Formula, System, Method, Remark, Result
α-cristobalite SiO2(101) with 4.9 single silanols per nm², "etch step (*O)3Si(CH3) + H(g) → (*O)3Si(CH2•) + H2(g) (H• taking H), 1.63 nm² cell", r2SCAN+rVV10, -, H-H distance at the transition state (a bond that the reaction forms) 0.91 Å; C-H distance at the transition state (a bond that the reaction breaks) 1.38 Å; lower bound on the transition state's imaginary frequency 1062 cm-1
a-InGaZnO₄ (cooling rate 270 K/ps), "Ga atom (bonded to 5 O at 1.86 to 1.98 Å), melt-quench model no. 5, without defects", HSE06 on r2SCAN geometries, such values missed their lab check; a learned potential made the glass, quadrupole coupling C_Q of ⁷¹Ga -11.5 MHz